{"compound": "Hg7AuIn32Se24", "space_group": "P1", "method": "r²SCAN+rVV10", "net spin moment [Bohr magnetons per atom]": 0.00}
{"compound": "Cu2HgSiSeS3", "space_group": "Cm, monoclinic", "method": "r²SCAN+rVV10", "shear modulus [GPa]": 28, "Young modulus [GPa]": 76}
{"compound": "HfVGe", "space_group": "I4/mmm, tetragonal", "method": "PBEsol", "B0 [GPa]": 167}
{"compound": "TbBiSe3", "space_group": "Pnma", "method": "HSE06", "remark": "4f levels left out", "computed electronic band gap [eV]": 1.91}